First-principles data

- C (Fd-3m), B on C's site next to Si on C's site, charge +1, atom: C with 1 B at 1.53 Å and 3 C at 1.53 to 1.61 Å, 1.5 Å from the defect: r2SCAN ΔSCF (remark: such values missed their lab check; one k-point can split like atoms by about 0.3 eV) C 1s BE shift due to initial-state effects, relative to the perfect lattice 0.64 eV
- α-cristobalite SiO2(101) with 4.9 single silanols per nm², C atom (bonded to H, 2 C and La; one of 15 alike) of intact adsorbed LaCp3, coverage 0.61 per nm²: r2SCAN ΔSCF on r2SCAN+rVV10 geometries (remark: not checked against measurements) initial-state part of the C 1s shift (relative to C bonded to H, 2 C and La in gaseous LaCp3) 0.02 eV
- bare Ru(0001), C atom (bonded to H, 2 C and Ru; one of 4 alike) of intact adsorbed tricarbonyl(1,3-cyclohexadiene)ruthenium, coverage 0.99 per nm²: r2SCAN ΔSCF on r2SCAN+rVV10 geometries (remark: not checked against measurements; at best metastable, as a reacted form is lower) initial-state part of the C 1s shift (relative to C bonded to H, 2 C and Ru in gaseous Ru(chd)(CO)3, a mean over 4 such atoms, after adding the adsorbate-free surface's work function) 0.61 eV
- buckled-dimer Si<sub>0.5</sub>Ge<sub>0.5</sub>(100)p(2×2) surface without adsorbates, C atom (bonded to 2 O, and to Ge of the surface) of intact adsorbed CO2, coverage 0.82 per nm²: r2SCAN ΔSCF on r2SCAN+rVV10 geometries (remark: not checked against measurements; one random arrangement of the alloy) initial-state contribution to the carbon 1s chemical shift from carbon with 2 bonded oxygen neighbours in CO<sub>2</sub> vapour -1.22 eV
- clean NiAl(110), C atom (bonded to 3 H and N; C-N 1.45 Å; one of 2 alike) of intact adsorbed Ti(NMe2)4, coverage 1.08 per nm²: r2SCAN ΔSCF on r2SCAN+rVV10 geometries (remark: not checked against measurements) initial-state part of the C 1s shift (relative to C bonded to 3 H and N in gaseous Ti(NMe2)4, a mean over 8 such atoms, after adding the adsorbate-free surface's work function) 1.88 eV
- hydroxylated hexagonal La<sub>2</sub>O<sub>3</sub>(0001) (10.0 OH/nm²), C atom (bonded to N and 2 C) of intact adsorbed aniline, coverage 0.83 per nm²: r2SCAN ΔSCF on r2SCAN+rVV10 geometries (remark: not checked against measurements; one of several forms of this termination; the surface is metastable, as it has a lower form; a bond of the surface opens) initial-state part of the C 1s shift (relative to C bonded to N and 2 C in gaseous aniline) 0.10 eV
- NH<sub>2</sub>- and NH-covered beta-phase Si<sub>3</sub>N<sub>4</sub>(0001) (6.0 and 6.0 per nm², respectively), C atom (in a molecule with no bond to the surface; bonded to 2 O and C) of intact adsorbed EtCOOH, coverage 0.67 per nm²: r2SCAN ΔSCF on r2SCAN+rVV10 geometries (remark: not checked against measurements) initial-state part of the C 1s shift (relative to C bonded to 2 O and C in gaseous EtCOOH) -1.03 eV
- Mo(110) (clean surface), C atom (in C6H18N3Ti; bonded to 3 H and N; C-N 1.44 Å) of the adsorbed product of the step Ti(NMe2)4 → Ti(NMe2)3* + NMe2*, coverage 0.89 per nm²: r2SCAN ΔSCF on r2SCAN+rVV10 geometries (remark: not checked against measurements; the product may have lower forms) initial-state part of the C 1s shift (relative to C bonded to 3 H and N in gaseous Ti(NMe2)4, a mean over 8 such atoms, after adding the adsorbate-free surface's work function) 1.30 eV